DFT results

- Ni4MgSb (C2/m, No. 12): optB86b-vdW (remark: doubtful: it includes the strain energy of another functional's geometry) ΔHf -0.11 eV per atom
- Rh3Ga (P63/mmc, No. 194): GGA-PBEsol (remark: without LO-TO splitting) highest optical phonon frequency at Γ 264 cm-1